First-principles data

| compound | symmetry | system | experiment | method | remark | result |
|---|---|---|---|---|---|---|
| NiAl5Ta2Ti2 | P4mm | - | - | r²SCAN | doubtful: it includes the strain energy of another functional's geometry | formation energy -0.44 eV/atom |
| ordered TiNiGe0.5Si0.5 | P21/m | +0.5% equibiaxial strain in (010) | - | r²SCAN | doubtful: the average over energy may be far from the value at the Fermi level itself, and can even change the other way | density of states N(E) averaged over approximately EF ± 0.4 eV 0.486 states/eV per atom |
| InBa2SbO6 | R-3 | - | - | MACE-MPA-0 (machine-learned potential) | - | formation energy -2.28 eV/atom |
| CsLiCrO4 (cesium lithium chromate) | F-43m | +3% equibiaxial strain in (111) | - | PET-MAD-S 1.6 (machine-learned potential) | - | lowest optical phonon frequency at Γ (imaginary shown as negative) 28.50 1/cm |
| WMoAgAl5 | P4/mmm | +1.2% biaxial strain in the (100) plane | - | LAK | - | density of states N(E) averaged over approximately EF ± 0.2 eV 0.118 states/eV per atom |
| NbTi2CAs2 | P3m1 | - | - | PBE | - | density of states N(E) averaged over approximately EF ± 0.2 eV 0.652 states/eV per atom |
| Cd3Sn2CuO6 | P4mm | - | - | r²SCAN | doubtful: it includes the strain energy of another functional's geometry | formation energy -0.89 eV/atom |
| Hf2SiGeO8 | Imm2 | - | - | r²SCAN | - | crystallographic density Dx 7.710 g/cc; mean nearest-neighbor separation 1.857 Å; a 6.426 Å; cell parameter along the b axis 6.498 Å; cell parameter along the c axis 6.041 Å; average Hf-site bond length (6 nearest neighbors) 2.056 Å |
| alpha-germanium selenide | Pnma | uniaxial [001] strain of +0.75% | unstrained GeSe (orthorhombic, Pnma): band gap = 1.16 eV | GW (G0W0 from PBE) | - | computed band gap Eg 1.17 eV |
| Ga3PAs2 | P3m1 | - | - | HSEsol | - | computed direct gap Eg,dir 1.288 eV |
| CdPbSeTe | R3m | uniaxial [0001] strain of +0.8% | - | LDA | - | energy relative to the unstrained structure 0.262 meV per atom; stress along the uniaxial loading direction (positive for tension) 0.391 GPa |
| wurtzite boron phosphide | P63mc | - | BP (F-43m): shear modulus = 136 GPa, Young's modulus = 324 GPa, Poisson's ratio = 0.19, Vickers hardness = 33 GPa (indentation) | GFN1-xTB (tight binding) | - | GH 137.0 GPa; isotropic Young's modulus in the Voigt–Reuss–Hill (VRH) scheme 321.0 GPa; total energy with respect to the P-6m2 structure -498.5 meV per atom; ν_VRH 0.171; theoretical Vickers hardness (Hv, empirical model) 20.69 GPa |
| Cu3Au-type PtNi3 | - | +2.25% equibiaxial strain in (001) | - | MEAM (force field) | - | energy relative to the unstrained structure 9.186 meV per atom; mean biaxial stress (tension positive) 5.333 GPa |
| titanium dioxide(B) | C2/m | uniaxial [001] strain of +1.2% | unstrained TiO2 (anatase, I41/amd): electron mass = 1 m_e (smallest effective mass, slightly oxygen-deficient) | GFN1-xTB (tight binding) | doubtful | electron effective mass m* 2.43 m0 |
| LuF3 (lutetium fluoride) | Pm-3m | - | - | PBEsol | - | computed direct gap Eg,dir 6.072 eV |
| SnNbSr2O6 | C2/m | - | - | PBE | - | density of states N(E) averaged over approximately EF ± 0.2 eV 0.187 states/eV per atom |